Simulation summary

Q: What does HISS give for O at an interstitial site in a-InGaZnO4 (EF − E_CBM = 0, Δμ = 0 with respect to ½O2) (remark: a learned potential made the glass; not checked against measurements, and a related check on crystals missed)?
A: The standard deviation over sites of the formation energy (charge 0) is 0.22 eV and the standard deviation over sites of the formation energy (charge -2) is 0.38 eV.